compound  space group  case  functional  remark  result
Ru3PtGeSi3  P4mm  (110) surface, 10.6 Å film  SG4  doubtful  D(E) averaged from about 0.2 eV below to about 0.2 eV above E_F 0.326 states/eV per atom
AcOCl  P4/nmm  (100) surface, 10.5 Å film  HSE  -  calculated smallest valence-to-conduction band gap at the same k-point 5.137 eV
PtBiS  P2₁3  (001) surface plane, 6.3 Å film  r²SCAN  -  surface energy 0.46 J m⁻²
CaPb₃Zr₄O₁₂  P1  neutral zirconium vacancy (V_Zr) (site 3 of 4), 40-atom cell  r²SCAN  doubtful  calculated max. energy gap near E_F 2.049 eV